rVV10 run on tetradymite-type Sb2SeTe2, external pressure of 3 GPa finished: lowest optical phonon at the zone centre (negative if imaginary) = 50.26 cm⁻¹